Computed values

free-standing 4-cation-layer film of hexagonal P-3m1 La$_2$O$_3$ with (10-10) faces, indexed on a 3.9 × 3.9 × 6.1 Å cell, 2×1 cell, with 2 HF taken up on each face per 48 Å² cell
functional: r2SCAN+rVV10
remark: not checked against measurements
effective coordination number in cation layer 1 (counted from the surface, mean of both faces): 5.8
effective coordination number in cation layer 2 (counted from the surface, mean of both faces): 6.1

monoclinic HfO2(001) on amorphous SiO2, Si atom (bonded to 1 H at 1.50 Å and 3 O at 1.61 to 1.63 Å; bonded to the added H; 1.1 Å into the amorphous SiO2 from the interface) at interstitial H (charge -1; 0.5 Å into the amorphous SiO2 from the interface) in a stack
functional: HSE06 ΔSCF
remark: atoms' shifts narrowly missed their lab check; one small model of the interface; the frozen core made Si's shifts 12% too large in test molecules
core-level Si 2p binding-energy shift (relative to the same atom without the defect): -0.85 eV